DFT results

crystal, system, method, remark, result
otherwise hydrogen-terminated GaN(0001) surface with one substitutional indium atom on the nearest same-sublattice top-layer site not bonded to the reaction site, "reaction NH3(g) + CH3* → NH2* + CH4(g) (exchange with a surface group; the molecule's H atom bonds to the surface group's C atom, and the rest of the molecule stays on the surface) at a surface Ga atom, H adatoms at 0.75 per surface atom, one of them on an adjacent Ga, 1.05 nm² cell", HSE06-D3(BJ)//r2SCAN+rVV10, not checked against measurements, transition-state energy relative to the adsorbed state 1.57 eV; TS energy vs. separated reactants -0.37 eV; reverse barrier from the adsorbed products 0.25 eV
beta-gallium(III) oxide, "N_O-N_O complex, charge -1, spin 1/2, on the O site with 3 Ga at a mean 1.87 Å and the O site with 3 Ga at a mean 1.87 Å, about C2h symmetry, nucleus: O with 3 Ga at 1.82 to 1.94 Å, 3.07 Å from the atom with the most spin, mean of 4 alike", HSE06, this charge is never the stable one, ¹⁷O isotropic hyperfine coupling constant 1.11 MHz; electron–nuclear dipolar coupling constant T for ¹⁷O (A∥ = A_iso + 2T) 0.10 MHz; ¹⁷O quadrupolar coupling constant CQ 6.59 MHz; nuclear quadrupole coupling asymmetry η 0.13; Voronoi spin population of the atom -0.001 electrons